First-principles data

Compound & Symmetry & System & Functional & Remark & Result \\
\hline
Al$_{3}$Cu$_{2}$Ir$_{2}$ & I4mm, tetragonal & - & DFT-HSE06 & - & computed bandgap energy 0.0 eV \\
AlAu$_{4}$U & F$\bar{4}$3m, cubic & - & DFT-HSE06 & - & computed bandgap energy 0.0 eV \\
antifluorite GeMg$_{2}$ & - & +2% isotropic strain within the (111) plane & DFT-PBEsol & - & E$_{strained}$ − E$_{unstrained}$ 6.200 meV atom⁻¹; mean in-plane stress σ$_{∥}$ (positive = tensile) 2.276 GPa \\
ordered In$_{0.5}$Ga$_{0.5}$N & P$\bar{3}$m1, trigonal & lattice fixed to that of InAlN$_{2}$ & DFT-r2SCAN & - & CBM effective mass 0.12 mₑ \\
SeS2 & Pa-3 & - & PBEsol+D3(BJ) & - & N(E) within ~0.4 eV of E$_{F}$ 0.337 states/eV per atom; structural energy difference relative to the R$\bar{3}$m form 200.1 meV atom⁻¹ \\
ordered Cs$_{0.5}$Rb$_{0.5}$Br$_{0.5}$I$_{0.5}$ & P4/mmm, tetragonal & under uniaxial strain of -3% in the [100] direction & optB88-vdW & - & lowest ω$_{opt}$(Γ) (< 0 if imaginary) 26.32 cm⁻¹ \\
Br$_{2}$PSbSr$_{4}$ & P2$_{1}$/m, monoclinic & - & HSEsol & - & computed direct band gap 1.466 eV \\
AgNi$_{4}$Se$_{8}$ & F$\bar{4}$3m, cubic & under uniaxial strain of +2.4% in the [111] direction & r2SCAN+rVV10 & - & cell volume per atom 20 Å³ per atom \\
C$_{14}$H$_{24}$CoN$_{2}$O$_{15}$As$_{4}$ & C2/c, monoclinic & lattice fixed to that of C$_{14}$H$_{24}$CoN$_{2}$O$_{15}$P$_{4}$ & SCAN0 & doubtful: the run may have ended in a false, metastable or unconverged electronic or spin state & net spin moment 0.0 μ_B/atom \\
AuGaPdPt & P4mm, tetragonal & - & DFT (LDA) & - & N(E) within ~0.2 eV of E$_{F}$ 0.291 states/eV per atom; avg. Fermi velocity v$_{F}$ 8.377 10⁵ m/s \\
Hf$_{2}$O$_{8}$SiZr & P$\bar{4}$2m, tetragonal & - & HSE06+BSE & - & E$_{b}$^exc of the direct-exciton ground state 0.867 eV; reflectance R at λ = 589 nm 12.75 %; refractive index at 589 nm 2.111 \\
CoFe$_{7}$ & I4/mmm, tetragonal & - & DFT-PBEsol & - & lowest ω$_{opt}$(Γ) (< 0 if imaginary) 209.7 cm⁻¹ \\
AsBrSe & P6$_{3}$mc, hexagonal & - & rev-vdW-DF2 & - & cell volume per atom 26 Å³ per atom \\
BiSbTe & Pnma, orthorhombic & - & DFT-PBEsol & - & incompressibility 32 GPa \\
Ti2WMoCo8 & P3m1 & +3.6% shear strain between [0001] and [1-100] & optPBE-vdW & - & N(E) within ~0.4 eV of E$_{F}$ 1.495 states/eV per atom; spin polarization near the Fermi level -17.71 %; maximum site-projected spin moment 1.031 μ_B \\
CuPt$_{12}$Re$_{3}$ & P4/mmm, tetragonal & under +1.5% shear between [001] and [100] & DFT-HSE06 & - & N(E) within ~0.4 eV of E$_{F}$ 0.844 states/eV per atom; E$_{strained}$ − E$_{unstrained}$ 1.336 meV atom⁻¹; shear stress τ 1.915 GPa \\
BaCs$_{2}$F$_{4}$ & I4/mmm, tetragonal & - & SevenNet-l3i5 (machine-learned potential) & without LO-TO splitting & highest Γ-point phonon frequency 293 cm⁻¹ \\
ordered CoPSe$_{0.75}$S$_{0.25}$ & R3, rhombohedral & - & PET-OMat-S (machine-learned potential) & without LO-TO splitting & highest Γ-point phonon frequency 409 cm⁻¹ \\
CuIrLa & Imma, orthorhombic & - & PET-MAD-S 1.6 (machine-learned potential) & - & polycrystalline shear modulus in the Voigt-Reuss-Hill approximation 30.48 GPa; polycrystalline Young's modulus (Hill) 84.68 GPa; Poisson's ratio ν$_{H}$ in the Hill approximation 0.389; longitudinal sound velocity v$_{l}$ (polycrystalline) 3.738 km s⁻¹; transverse wave speed c$_{T}$ in a polycrystalline solid 1.593 km s⁻¹; θ$_{D}$^el 203.8 K \\
Y5P4Sb & R-3m & - & PET-OMAD-S (machine-learned potential) & - & E$_{form}$ -1.6 eV/atom \\
In3VO7 & R3m & - & DD-PBE0 & - & computed direct band gap 5.019 eV \\
CSe$_{2}$ & Pa$\bar{3}$, cubic & at p = 3 GPa & MACE-MPA-0 (machine-learned potential) & doubtful: it includes the strain energy of another functional's geometry & enthalpy difference with respect to the P42/mnm structure 4.70 meV atom⁻¹ \\
BaGe$_{3}$Te$_{4}$ & Pm, monoclinic & -0.75% isotropic strain within the (100) plane & TASK & - & CBM effective mass 0.32 mₑ \\
NiPt$_{2}$Ta & Pmmn, orthorhombic & - & PBEsol+DMFT & - & long-time d-shell moment in the paramagnet (maximum over sites) 0.115 μ_B; max. d-shell μ$_{inst}$ 1.018 μ_B; quasi-particle mass in units of the bare band mass 1.249 \\